First-principles data

crystal & symmetry & system & method & remark & substitution energy [eV] \\
\hline
ordered W0.5Mo0.5SeTe & P3m1 & Nb on the W site, 1 out of 4 & PET-OMAD-S (machine-learned potential) & doubtful: it includes the strain energy of another functional's geometry & -1.3 \\
ordered Ta0.5Nb0.5Co3 & Fm-3m & Mo on the Ta site, 1 out of 4 & MACE-MPA-0 (machine-learned potential) & - & 0.8 \\